Simulation summary

With r2SCAN+rVV10, we obtain for Cs3Sc3TiS8 (space group R-3m, no. 166) an electron DOS effective mass of 1.0 m₀, a conduction-band effective DOS at room temperature of 2.6e+19 per cm³, an energy offset of the second conduction band from the first of 0.10 eV, a hole effective mass mh* of 0.69 m₀, a valence band DOS mass of 1.9 m₀ and a NV (300 K) of 6.6e+19 per cm³.